Relaxed structures from a DFT study of interstitial Fe at the 30° Shockley partial in Ge (Fd-3m)

They can include metastable forms and reference structures, such as a clean host or a free molecule. Learned potentials proposed many of the starting structures, and made any amorphous part.

The defect in the dipole's cell (FeGe576, charge -1, net moment 1 μB), relaxed in r2SCAN:
577
Lattice="21.4749 -19.7064 0.976 20.3655 19.7064 -0.8394 0 0 16.0607" pbc="T T T"
Ge 12.51 9.424 -0.343
Ge 28.773 10.244 -0.274
Ge 17.223 6.147 -0.165
Ge 26.498 6.955 -0.182
Ge 19.522 9.419 -0.153
Ge 26.472 9.406 -0.195
Ge 14.848 10.244 -0.221
Ge 14.869 12.717 -0.204
Ge 21.946 2.858 -0.051
Ge 17.279 3.687 -0.095
Ge 24.25 3.681 -0.075
Ge 24.191 6.135 -0.133
Ge 19.546 6.96 -0.135
Ge 21.843 10.234 -0.146
Ge 21.847 12.693 -0.118
Ge 17.21 13.529 -0.13
Ge 24.164 13.511 -0.143
Ge 17.263 15.994 -0.05
Ge 24.201 15.969 -0.078
Ge 19.61 16.81 -0.028
Ge 19.747 -0.418 0.087
Ge 15.198 0.403 0.073
Ge 22.047 0.402 0.066
Ge 12.934 -0.432 0.154
Ge 12.968 -2.903 0.288
Ge 26.892 -2.866 0.267
Ge 29.303 -6.979 0.419
Ge 31.65 -3.668 0.442
Ge 10.746 -6.306 0.463
Ge 31.627 -6.142 0.518
Ge 10.739 -3.899 0.46
Ge 8.409 -7.03 0.587
Ge 6.139 -2.898 0.702
Ge 33.968 -2.79 0.736
Ge 6.201 -0.412 0.877
Ge 3.945 0.426 0.975
Ge 41.289 -0.425 1.115
Ge 39.003 0.411 1.176
Ge 4.231 2.884 1.203
Ge 6.601 3.685 1.281
Fe 34.332 -0.551 1.423
Ge 6.646 6.152 1.367
Ge 34.57 3.755 1.509
Ge 34.583 6.193 1.547
Ge 8.995 6.94 1.578
Ge 11.345 10.272 1.636
Ge 13.711 6.137 1.744
Ge 29.967 6.994 1.682
Ge 29.946 9.435 1.7
Ge 9.599 -0.656 1.794
Ge 11.434 2.809 1.752
Ge 32.293 2.897 1.778
Ge 13.754 3.671 1.831
Ge 27.672 6.144 1.812
Ge 16.039 6.962 1.825
Ge 16.025 9.428 1.799
Ge 18.355 10.242 1.85
Ge 25.314 10.224 1.821
Ge 25.311 12.674 1.844
Ge 18.459 2.862 1.937
Ge 25.424 2.861 1.933
Ge 20.772 3.679 1.944
Ge 27.721 3.688 1.871
Ge 20.713 6.136 1.882
Ge 23.027 6.953 1.874
Ge 23.001 9.408 1.858
Ge 18.367 12.705 1.878
Ge 20.695 13.52 1.898
Ge 25.558 0.405 2.025
Ge 20.745 15.98 1.971
Ge 23.071 16.805 1.954
Ge 16.287 -0.422 2.134
Ge 23.257 -0.419 2.063
Ge 30.163 -0.35 2.07
Ge 11.748 0.382 2.134
Ge 18.586 0.407 2.091
Ge 18.765 -16.818 2.194
Ge 21.084 -15.986 2.175
Ge 21.069 -3.691 2.209
Ge 16.42 -2.878 2.225
Ge 23.382 -2.874 2.212
Ge 21.138 -13.527 2.25
Ge 16.523 -12.691 2.31
Ge 23.464 -12.709 2.264
Ge 16.524 -10.241 2.335
Ge 23.48 -10.247 2.296
Ge 18.835 -9.421 2.294
Ge 25.808 -9.433 2.342
Ge 18.812 -6.966 2.28
Ge 25.798 -6.968 2.322
Ge 14.171 -6.169 2.348
Ge 21.125 -6.148 2.268
Ge 14.127 -3.714 2.292
Ge 28.099 -3.676 2.315
Ge 28.126 -6.145 2.4
Ge 9.58 -3.013 2.434
Ge 30.417 -2.803 2.371
Ge 30.49 -10.28 2.507
Ge 11.896 -9.467 2.461
Ge 11.881 -7.028 2.482
Ge 32.414 0.528 2.515
Ge 32.833 -6.948 2.561
Ge 7.253 -6.222 2.612
Ge 35.169 -6.111 2.747
Ge 7.275 -3.782 2.655
Ge 35.202 -3.61 2.799
Ge 7.577 0.373 2.801
Ge 37.58 -2.849 2.929
Ge 2.832 -0.429 2.977
Ge 0.55 0.417 3.036
Ge 37.793 -0.378 3.151
Ge 35.518 0.53 3.169
Ge 7.801 2.821 3.27
Ge 35.715 2.95 3.496
Ge 10.176 6.08 3.622
Ge 33.431 7.005 3.575
Ge 10.172 3.583 3.685
Ge 31.111 3.861 3.705
Ge 31.099 6.271 3.703
Ge 12.511 6.94 3.723
Ge 12.513 9.426 3.673
Ge 28.789 10.231 3.736
Ge 17.217 6.141 3.85
Ge 26.508 6.962 3.826
Ge 26.478 9.413 3.817
Ge 14.844 10.262 3.786
Ge 14.856 12.743 3.797
Ge 14.95 2.853 3.883
Ge 28.876 2.884 3.884
Ge 17.272 3.68 3.922
Ge 24.256 3.68 3.936
Ge 24.201 6.136 3.879
Ge 19.54 6.957 3.88
Ge 19.522 9.417 3.859
Ge 21.843 10.235 3.867
Ge 21.855 12.695 3.893
Ge 17.201 13.538 3.881
Ge 24.176 13.512 3.868
Ge 24.222 15.972 3.931
Ge 28.908 0.415 4.021
Ge 21.952 2.86 3.961
Ge 17.25 16.004 3.955
Ge 19.595 16.815 3.991
Ge 19.795 -0.415 4.088
Ge 26.643 -0.417 4.09
Ge 15.073 0.4 4.121
Ge 22.093 0.405 4.066
Ge 22.22 -16.817 4.172
Ge 17.652 -15.956 4.232
Ge 24.559 -15.988 4.195
Ge 17.593 -3.697 4.233
Ge 24.563 -3.695 4.244
Ge 19.896 -2.871 4.204
Ge 12.766 -0.458 4.232
Ge 17.68 -13.508 4.298
Ge 24.62 -13.526 4.275
Ge 19.992 -12.692 4.268
Ge 26.959 -12.715 4.34
Ge 19.997 -10.237 4.299
Ge 22.315 -9.423 4.3
Ge 15.344 -6.976 4.344
Ge 22.293 -6.966 4.286
Ge 17.649 -6.151 4.289
Ge 24.614 -6.153 4.312
Ge 12.97 -2.906 4.309
Ge 26.879 -2.866 4.281
Ge 13.066 -10.27 4.438
Ge 26.986 -10.244 4.364
Ge 15.365 -9.426 4.353
Ge 29.336 -6.943 4.434
Ge 29.325 -9.428 4.485
Ge 10.698 -6.178 4.486
Ge 31.672 -6.077 4.529
Ge 10.682 -3.714 4.492
Ge 31.69 -3.577 4.453
Ge 8.405 -7.028 4.601
Ge 6.183 -2.929 4.707
Ge 34.079 -2.804 4.845
Ge 6.401 -0.462 4.823
Ge 4.101 0.406 4.938
Ge 32.313 0.631 5.07
Ge 34.496 -0.374 5.242
Ge 41.208 -0.418 5.155
Ge 38.915 0.426 5.218
Ge 4.256 2.875 5.205
Ge 6.616 3.678 5.276
Ge 6.658 6.149 5.371
Ge 34.581 3.801 5.512
Ge 32.287 3.002 5.639
Ge 34.587 6.229 5.57
Ge 9.002 6.94 5.588
Ge 11.345 10.279 5.649
Ge 29.955 7.012 5.745
Ge 29.942 9.449 5.742
Ge 11.404 2.791 5.782
Ge 13.701 6.124 5.763
Ge 27.662 6.155 5.835
Ge 16.031 6.958 5.836
Ge 16.021 9.427 5.805
Ge 25.313 10.221 5.835
Ge 18.464 2.862 5.948
Ge 13.738 3.652 5.851
Ge 27.706 3.702 5.881
Ge 20.716 6.137 5.893
Ge 23.029 6.953 5.884
Ge 23.001 9.407 5.87
Ge 18.354 10.239 5.86
Ge 18.369 12.703 5.882
Ge 25.306 12.67 5.864
Ge 20.7 13.519 5.906
Ge 30.244 -0.369 5.968
Ge 25.414 2.865 5.957
Ge 20.775 3.681 5.955
Ge 20.755 15.98 5.975
Ge 23.083 16.807 5.959
Ge 16.324 -0.423 6.098
Ge 23.221 -0.419 6.112
Ge 18.613 0.408 6.072
Ge 25.51 0.409 6.089
Ge 18.755 -16.812 6.224
Ge 21.08 -15.984 6.198
Ge 21.065 -3.691 6.227
Ge 16.425 -2.879 6.232
Ge 23.376 -2.873 6.23
Ge 21.134 -13.524 6.268
Ge 16.532 -12.68 6.322
Ge 23.46 -12.703 6.283
Ge 23.481 -10.241 6.312
Ge 18.837 -9.416 6.312
Ge 18.81 -6.963 6.301
Ge 25.805 -6.961 6.335
Ge 21.122 -6.147 6.287
Ge 14.133 -3.717 6.313
Ge 28.103 -3.664 6.326
Ge 11.575 0.354 6.257
Ge 16.526 -10.233 6.352
Ge 11.896 -9.467 6.449
Ge 25.811 -9.426 6.359
Ge 11.884 -7.03 6.446
Ge 14.176 -6.17 6.356
Ge 28.136 -6.134 6.411
Ge 30.436 -2.808 6.391
Ge 30.494 -10.278 6.521
Ge 32.835 -6.939 6.58
Ge 7.247 -6.229 6.634
Ge 9.548 -3.004 6.583
Ge 7.253 -3.792 6.703
Ge 35.179 -6.14 6.787
Ge 35.218 -3.666 6.868
Ge 2.893 -0.424 6.926
Ge 7.394 0.41 6.924
Ge 37.583 -2.873 6.96
Ge 0.605 0.418 6.995
Ge 37.755 -0.405 7.231
Ge 9.53 -0.651 7.257
Ge 7.765 2.844 7.303
Ge 35.457 0.452 7.362
Ge 35.661 2.917 7.493
Ge 10.167 6.084 7.641
Ge 33.428 7.022 7.599
Ge 10.154 3.59 7.706
Ge 31.153 3.72 7.715
Ge 31.133 6.175 7.714
Ge 12.505 6.94 7.738
Ge 12.513 9.425 7.685
Ge 26.495 6.961 7.846
Ge 26.471 9.41 7.835
Ge 14.851 10.242 7.803
Ge 28.772 10.247 7.756
Ge 14.875 12.714 7.819
Ge 14.965 2.851 7.894
Ge 28.869 2.894 7.887
Ge 17.279 3.687 7.933
Ge 17.224 6.146 7.86
Ge 24.189 6.138 7.897
Ge 19.546 6.96 7.892
Ge 19.523 9.419 7.873
Ge 21.844 10.234 7.882
Ge 21.848 12.693 7.909
Ge 17.217 13.522 7.894
Ge 24.165 13.511 7.885
Ge 29.056 0.444 7.977
Ge 21.942 2.86 7.98
Ge 24.245 3.684 7.955
Ge 17.276 15.984 7.971
Ge 24.202 15.968 7.95
Ge 19.619 16.809 8.001
Ge 19.742 -0.417 8.117
Ge 26.753 -0.41 8.072
Ge 15.199 0.403 8.103
Ge 22.039 0.404 8.095
Ge 22.236 -16.817 8.181
Ge 24.574 -15.991 8.199
Ge 19.887 -2.871 8.221
Ge 12.935 -0.432 8.184
Ge 17.616 -15.978 8.253
Ge 17.662 -13.521 8.317
Ge 24.626 -13.529 8.282
Ge 19.98 -12.703 8.285
Ge 26.966 -12.723 8.349
Ge 19.994 -10.244 8.314
Ge 22.313 -9.425 8.316
Ge 22.297 -6.965 8.3
Ge 17.638 -6.149 8.307
Ge 24.62 -6.149 8.326
Ge 17.584 -3.693 8.251
Ge 24.567 -3.688 8.257
Ge 12.969 -2.904 8.318
Ge 26.889 -2.863 8.295
Ge 26.987 -10.251 8.377
Ge 15.359 -9.427 8.371
Ge 15.332 -6.978 8.363
Ge 13.047 -10.241 8.46
Ge 29.324 -9.432 8.499
Ge 29.328 -6.947 8.451
Ge 10.747 -6.307 8.495
Ge 10.74 -3.9 8.491
Ge 31.666 -3.59 8.489
Ge 8.409 -7.028 8.617
Ge 31.663 -6.087 8.551
Ge 6.14 -2.9 8.731
Ge 34.042 -2.83 8.884
Ge 6.202 -0.413 8.903
Ge 3.946 0.426 8.999
Ge 41.303 -0.425 9.135
Ge 39.023 0.418 9.194
Ge 4.234 2.884 9.233
Ge 6.602 3.685 9.311
Ge 34.27 -0.385 9.363
Ge 6.648 6.153 9.397
Ge 34.567 3.769 9.543
Ge 34.583 6.206 9.582
Ge 8.996 6.939 9.607
Ge 29.958 7.01 9.722
Ge 29.942 9.447 9.738
Ge 11.346 10.27 9.664
Ge 9.598 -0.656 9.824
Ge 11.434 2.807 9.782
Ge 32.261 3.004 9.759
Ge 13.712 6.134 9.772
Ge 27.665 6.155 9.844
Ge 16.029 9.419 9.823
Ge 13.755 3.668 9.86
Ge 27.711 3.702 9.902
Ge 20.712 6.139 9.913
Ge 16.041 6.956 9.851
Ge 23.027 6.954 9.905
Ge 23 9.409 9.888
Ge 18.357 10.236 9.878
Ge 25.313 10.225 9.853
Ge 18.371 12.698 9.906
Ge 25.31 12.675 9.875
Ge 20.698 13.517 9.927
Ge 18.458 2.864 9.968
Ge 25.418 2.866 9.964
Ge 20.771 3.682 9.975
Ge 20.75 15.976 10.002
Ge 23.074 16.804 9.984
Ge 23.244 -0.418 10.094
Ge 30.095 -0.384 10.062
Ge 18.585 0.409 10.123
Ge 25.54 0.409 10.056
Ge 18.767 -16.816 10.227
Ge 21.088 -15.986 10.204
Ge 21.065 -3.691 10.239
Ge 23.376 -2.872 10.242
Ge 16.286 -0.42 10.165
Ge 11.747 0.38 10.164
Ge 21.138 -13.528 10.28
Ge 16.525 -12.688 10.343
Ge 23.464 -12.709 10.294
Ge 23.48 -10.247 10.326
Ge 18.835 -9.421 10.325
Ge 18.811 -6.966 10.311
Ge 21.123 -6.148 10.298
Ge 14.127 -3.713 10.324
Ge 28.086 -3.677 10.346
Ge 16.42 -2.877 10.257
Ge 16.523 -10.238 10.367
Ge 25.809 -9.433 10.372
Ge 25.798 -6.968 10.351
Ge 14.171 -6.167 10.381
Ge 28.127 -6.144 10.431
Ge 30.406 -2.815 10.425
Ge 32.259 0.644 10.369
Ge 30.492 -10.28 10.537
Ge 11.895 -9.463 10.5
Ge 11.88 -7.024 10.518
Ge 9.58 -3.013 10.465
Ge 32.841 -6.95 10.594
Ge 7.254 -6.223 10.645
Ge 7.275 -3.783 10.686
Ge 35.19 -6.161 10.794
Ge 7.575 0.371 10.83
Ge 35.234 -3.693 10.875
Ge 37.606 -2.895 10.964
Ge 2.838 -0.43 11.003
Ge 0.559 0.414 11.062
Ge 37.898 -0.435 11.187
Ge 35.639 0.395 11.286
Ge 7.8 2.819 11.3
Ge 35.699 2.877 11.493
Ge 33.435 6.995 11.618
Ge 10.171 3.58 11.714
Ge 31.109 3.866 11.747
Ge 10.174 6.076 11.651
Ge 31.097 6.275 11.738
Ge 12.513 9.416 11.701
Ge 12.51 6.933 11.751
Ge 14.851 10.231 11.817
Ge 28.789 10.23 11.777
Ge 14.871 12.699 11.835
Ge 14.949 2.854 11.914
Ge 28.871 2.888 11.904
Ge 17.216 6.141 11.881
Ge 24.2 6.137 11.912
Ge 19.54 6.958 11.911
Ge 26.507 6.964 11.862
Ge 19.521 9.418 11.892
Ge 26.477 9.415 11.851
Ge 21.843 10.234 11.899
Ge 21.855 12.694 11.925
Ge 17.209 13.515 11.915
Ge 24.175 13.512 11.9
Ge 28.904 0.421 12.042
Ge 21.952 2.862 11.994
Ge 17.271 3.68 11.954
Ge 24.257 3.681 11.971
Ge 17.261 15.975 12
Ge 24.222 15.972 11.963
Ge 19.601 16.806 12.023
Ge 19.793 -0.414 12.121
Ge 26.639 -0.414 12.11
Ge 22.091 0.406 12.101
Ge 22.222 -16.819 12.203
Ge 24.56 -15.99 12.225
Ge 19.895 -2.871 12.236
Ge 15.073 0.401 12.153
Ge 17.635 -15.985 12.262
Ge 17.67 -13.528 12.329
Ge 24.619 -13.528 12.305
Ge 19.984 -12.705 12.298
Ge 19.991 -10.246 12.328
Ge 22.31 -9.429 12.33
Ge 22.29 -6.97 12.315
Ge 17.649 -6.152 12.32
Ge 24.611 -6.156 12.341
Ge 17.593 -3.697 12.264
Ge 24.556 -3.697 12.273
Ge 12.969 -2.905 12.341
Ge 26.869 -2.864 12.311
Ge 12.765 -0.457 12.263
Ge 26.958 -12.717 12.37
Ge 26.985 -10.247 12.394
Ge 15.365 -9.426 12.386
Ge 15.343 -6.976 12.375
Ge 13.069 -10.277 12.474
Ge 29.323 -9.433 12.514
Ge 29.334 -6.948 12.465
Ge 10.697 -6.175 12.52
Ge 10.681 -3.712 12.524
Ge 31.692 -3.595 12.495
Ge 8.405 -7.028 12.637
Ge 31.672 -6.092 12.56
Ge 6.183 -2.929 12.739
Ge 34.083 -2.835 12.879
Ge 6.399 -0.462 12.854
Ge 32.347 0.601 12.932
Ge 4.098 0.404 12.971
Ge 41.235 -0.428 13.189
Ge 4.254 2.873 13.236
Ge 34.535 -0.412 13.323
Ge 38.954 0.413 13.257
Ge 6.614 3.675 13.306
Ge 6.655 6.144 13.401
Ge 34.599 3.731 13.547
Ge 34.597 6.178 13.598
Ge 9 6.934 13.617
Ge 32.298 2.951 13.652
Ge 11.341 10.262 13.677
Ge 11.403 2.791 13.813
Ge 13.7 6.124 13.794
Ge 29.964 6.993 13.791
Ge 16.022 9.421 13.844
Ge 29.946 9.435 13.779
Ge 13.737 3.652 13.882
Ge 27.716 3.697 13.915
Ge 20.715 6.138 13.926
Ge 27.665 6.15 13.867
Ge 16.031 6.954 13.872
Ge 23.028 6.953 13.917
Ge 22.999 9.407 13.903
Ge 18.354 10.236 13.896
Ge 25.311 10.221 13.869
Ge 18.371 12.699 13.924
Ge 25.305 12.67 13.897
Ge 20.7 13.517 13.94
Ge 30.284 -0.371 13.963
Ge 18.463 2.863 13.981
Ge 25.421 2.863 13.989
Ge 20.775 3.681 13.988
Ge 20.754 15.977 14.011
Ge 23.082 16.807 13.991
Ge 16.323 -0.422 14.13
Ge 23.23 -0.419 14.142
Ge 18.613 0.408 14.105
Ge 25.523 0.406 14.122
Ge 21.077 -15.988 14.226
Ge 18.754 -16.82 14.255
Ge 21.132 -13.528 14.299
Ge 23.457 -12.706 14.312
Ge 23.479 -10.244 14.341
Ge 18.835 -9.423 14.342
Ge 18.809 -6.968 14.331
Ge 21.121 -6.15 14.317
Ge 14.133 -3.717 14.344
Ge 21.065 -3.693 14.257
Ge 16.424 -2.879 14.263
Ge 23.376 -2.875 14.262
Ge 11.573 0.355 14.288
Ge 16.529 -12.694 14.354
Ge 16.524 -10.243 14.382
Ge 25.809 -9.43 14.389
Ge 25.801 -6.963 14.364
Ge 14.176 -6.171 14.387
Ge 28.132 -6.138 14.439
Ge 28.095 -3.664 14.351
Ge 30.432 -2.821 14.425
Ge 11.896 -9.47 14.481
Ge 11.884 -7.032 14.476
Ge 30.489 -10.288 14.55
Ge 32.828 -6.962 14.612
Ge 9.547 -3.002 14.615
Ge 7.245 -6.227 14.667
Ge 7.252 -3.79 14.735
Ge 35.18 -6.184 14.807
Ge 35.21 -3.729 14.894
Ge 37.573 -2.896 14.985
Ge 2.894 -0.425 14.964
Ge 0.606 0.413 15.037
Ge 7.391 0.41 14.957
Ge 37.775 -0.429 15.243
Ge 9.528 -0.65 15.289
Ge 7.764 2.844 15.334
Ge 35.672 2.841 15.539
Ge 35.467 0.347 15.578
Ge 33.435 7 15.621
Ge 10.153 3.59 15.737
Ge 10.165 6.084 15.672
Ge 31.153 6.121 15.749
Ge 31.191 3.645 15.772
Ge 12.504 6.94 15.77
Ge 14.964 2.853 15.925
Ge 28.883 2.876 15.918
Ge 32.74 -0.315 16.002
Ge 29.096 0.429 16.014
Ge 26.779 -0.413 16.102
Ge 22.231 -16.821 16.211
Ge 24.568 -15.996 16.229
Ge 17.604 -15.989 16.283
Ge 17.663 -13.531 16.349
Ge 24.62 -13.535 16.313
Ge 19.979 -12.706 16.316
Ge 19.994 -10.247 16.345
Ge 22.313 -9.426 16.347
Ge 22.298 -6.967 16.33
Ge 17.637 -6.152 16.336
Ge 17.585 -3.695 16.281
Ge 24.57 -3.69 16.287
Ge 19.888 -2.873 16.252
Ge 26.959 -12.734 16.379
Ge 26.976 -10.265 16.407
Ge 15.359 -9.434 16.4
Ge 15.332 -6.982 16.392
Ge 24.62 -6.15 16.357
Ge 13.05 -10.257 16.483
Ge 29.308 -9.454 16.528
